First-principles data

r2SCAN gives a neutral missing Te atom (site 1 of 4) in Ge6SSeTe4 [P1] (24-atom cell, from the pure elements) an E_f of 2.03 eV.